Calculations on MnNbAl (P63/mmc) with PBEsol+SOC yield a net magnetic moment μ of 0.75 μ_B/atom.
With hybrid DFT (HSE06), we obtain for NbMo5PtAg (Pmm2) (remark: doubtful: it includes the strain energy of another functional's geometry) an E_form of 0.16 eV atom⁻¹.
With DFT (r2SCAN), we obtain for CuRhSe2 (R-3m) a density of states within about 0.2 eV of the Fermi energy of 0.397 states/eV per atom and an average Fermi velocity of 4.144 10⁵ m/s.
With DFT (PBEsol), we obtain for Mg7Sb (P-6m2) a resistivity ρ at 300 K of 26.5 μΩ-cm.
Calculations on ZnCdGe2P3As (P1) with DFT (r2SCAN) yield a V/N of 21.8 Å3/atom.
With AM05, we obtain for CsK2InCl6 (R3) (remark: doubtful: it includes the strain energy of another functional's geometry) an E_form of -1.63 eV atom⁻¹.
With WC, we obtain for Y2O (P6_3mc) a density of states within about 0.2 eV of the Fermi energy of 0.884 states/eV per atom.
Calculations on Hf2CS (R3m) with PET-OMat-S (machine-learned potential) (remark: without LO-TO splitting) yield a highest optical phonon frequency at Γ of 599 cm^-1.